formula, space group, theory, enthalpy of formation [eV atom⁻¹]
C15H9BrN2O3S, #2, r²SCAN+rVV10, -0.05
HfRhP, #62, r²SCAN, -1.32
Sr3Ac2UP6, #12, r²SCAN+rVV10, -1.40
PtAsTe4, #12, r²SCAN+rVV10, -0.17
Cs4RbCl5, #71, r²SCAN+rVV10, -2.29
Cu2AsF6, C2/c, r²SCAN+U+rVV10, -1.81
NpZr3N6, #148, r²SCAN, -1.68
CsCuHfTe3, P21/m, r²SCAN+rVV10, -0.93
LaScGe3, #194, r²SCAN, -0.79
RbVO(SO4)2, #19, r²SCAN, -1.86
La2AuGe3, #69, r²SCAN, -0.88
YP5O14 (yttrium pentaphosphate), #1, r²SCAN, -2.53
EuBiW2O9, Pnma, r²SCAN, -2.37
CaSbO2I, Cmcm, r²SCAN, -2.02
SrCaAuSn, #216, r²SCAN, -0.72
Rb3Dy3PaS8, #166, r²SCAN+rVV10, -2.12
Ba7Hf(BO3)6, #148, r²SCAN, -3.10
La3GaSi2, #62, r²SCAN, -0.73
CrIr4, #87, r²SCAN, -0.15
Ba3Sr6Mg, #11, r²SCAN, 0.01
K2CdBr4, #4, r²SCAN+rVV10, -1.56
Rb2CrCl5·H2O, #62, r²SCAN+U, -1.69
HfTi2InB, #123, r²SCAN, -0.46
NiIr2Ga3, P-3m1, r²SCAN, -0.38
YbMn2As2, #164, r²SCAN, -0.93
Rb2ICl, #166, r²SCAN+rVV10, -1.98
SrMgZnIn2, I-4m2, r²SCAN, -0.35
AgReBr6, #148, r²SCAN+rVV10, -0.37
Gd3BS6, Cmc21, r²SCAN, -1.85
BiSn2Te3, #71, r²SCAN+rVV10, -0.19
CeAc(BO3)2, C2/c, r²SCAN+U, -3.41
TeS2 (tellurium disulfide), #5, r²SCAN+rVV10, 0.05